DFT results

## α-In2Se3-type monolayer of Al2SeTe2 (Se-Al-Te-Al-Te from the bottom), the polar form is the one with its fourfold metal below, uniform polarization reversal at fixed lattice, starting with the fourfold metal below and sixfold above, s is the path length over all atoms
r2SCAN+rVV10 results
remark: not checked against measurements
signed height of the middle anion over the average metal z at s = 2.9 Å: -0.10 Å
signed height of the middle anion over the average metal z at s = 3.31 Å: -0.20 Å
signed height of the middle anion over the average metal z at s = 3.61 Å: -0.26 Å
signed height of the middle anion over the average metal z at s = 3.9 Å: -0.32 Å
signed height of the middle anion over the average metal z at s = 4.24 Å: -0.36 Å
signed height of the middle anion over the average metal z at s = 4.54 Å: -0.38 Å